Calculated properties

[r2SCAN] HfGe₂Si₃N₈ (space group #5), biaxially strained by -3% in the (001) plane: electron effective mass = 0.46 m_e
[LDA] ZnCdSSe (space group #156): electron effective mass = 0.09 m_e